Calculated properties

When a neutral Ga-on-Pt antisite defect (GaPt) (site 1 of 4) in Ca2Pt7GaP3 (space group I-4m2, no. 119) (26-atom host supercell) is calculated with r2SCAN-L, the density of electronic states g(E) within roughly 0.4 eV on either side of the Fermi level is 0.365 states/eV per atom. When AsP (space group P3m1) is calculated with DFT-LDA, the density of electronic states g(E) within roughly 0.4 eV on either side of the Fermi level is 0.155 states/eV per atom. When SnPb3 (space group I-42d) is calculated with MGGAC, the density of electronic states g(E) within roughly 0.4 eV on either side of the Fermi level is 0.518 states/eV per atom. We ran r2SCAN+rVV10 on a neutral H interstitial in Y2RuCoSi2 (space group P-4m2) (24-atom cell) and found that its density of electronic states g(E) within roughly 0.4 eV on either side of the Fermi level is 0.487 states/eV per atom.